At the ωB97M-V//ωB97X-D3(BJ) level, the gas-phase dissociation PCl2(NEtMe)⁺ → PCl(NEtMe) + Cl⁺ (remark: not checked against measurements; the ion is at best metastable) shows a dissociation energy at 0 K of 8.01 eV.
At the rev-vdW-DF2 level, CH3CH(CH)OH* dissociation to CH3C(CH)OH* + H* at the (111) surface of rhodium (remark: not checked against measurements) shows a reaction energy (each species adsorbed separately) of -0.32 eV.
According to r2SCAN with spin–orbit coupling + Boltzmann transport with a constant relaxation time, Au3Sr7 [P63mc, No. 186] (relaxed using the r2SCAN functional) (remark: the same calculation in r2SCAN missed its lab check on Hall coefficients for a constant mean free path) has an ordinary weak-field Hall coefficient at 295 K (negative if electron-like) (field along a) of -3.79 ×10⁻¹⁰ m³/C, an ordinary weak-field Hall coefficient at 295 K (negative if electron-like) (field along c) of 26.0 ×10⁻¹⁰ m³/C and an ordinary weak-field Hall coefficient at 295 K (negative if electron-like) (averaged over directions) of 6.15 ×10⁻¹⁰ m³/C.
At the BEEF-vdW on rescaled rev-vdW-DF2 geometries level, an interstitial oxygen impurity just beneath the (111) face of iridium (O coverage of 1.7 atoms/nm², most favorable site at most 2.15 Å beneath the surface) (remark: the same calculation in rev-vdW-DF2 missed its lab check on pure metals) shows an absorption energy (O taken from gaseous H2O minus H2, negative if exothermic) of 3.51 eV and an energy relative to O on the surface of 2.89 eV.
At the r²SCAN level, a nitrogen–gallium divacancy (V_N–V_Ga) in hexagonal GaN (M_tot = 0 μ_B at q = 0, M_tot = 1 μ_B at q = -1) (remark: this method missed its lab check) shows a transition level above valence band (0/-1) of 0.82 eV and a transition level below conduction band (0/-1) of 1.55 eV.
According to r2SCAN molecular dynamics, one impact of a neutral 5 eV Ar atom on graphite(0001) surface (projectile launched 45° from the normal, aimed to miss one top-layer carbon atom by 2.00 Å and another by 1.01 Å, 0 K substrate) (remark: one trajectory, not a mean) has a greatest depth of the Ar (below the host's highest atom, negative above it) of -2.00 Å and a closest approach of the projectile to any C atom of 2.41 Å.
According to transition-state theory on optB88-vdW//r2SCAN+rVV10, Mo(CO)6 adsorbed on a full inhibitor layer of butyltrihydroxysilane (bound by Si(nBu)(OH)3 + NH2* → SiC4H11O3* + NH3; 3.4 per nm²), less one molecule per cell, on a-Si3N4 with an areal density of 4.3 per nm² for NH2 and 4.3 per nm² for NH (surface cell area 1.16 nm²) (remark: not checked against measurements; one patch of a glass that a learned potential made; the reference layer relaxed to a lower form; the slab has a lower form; with estimated vibrations) has a Arrhenius activation energy of molecular desorption (250 °C) of 1.00 eV, a log10 of the rate constant of molecular desorption in s⁻¹ (150 °C) of 4.5, a log10 of the rate constant of molecular desorption in s⁻¹ (250 °C) of 6.8 and a log10 of the rate constant of molecular desorption in s⁻¹ (350 °C) of 8.4.
At the PBEsol on HSE06 geometries level, gold in an interstitial position in Si-I (charge state 0, total spin 1/2, approximate point group Td (-43m)) (remark: this charge is never the stable one; probably depends on the cell's size) shows a net spin on all the Au atoms of 0.10 electrons and a net spin on all the Si atoms of 0.90 electrons.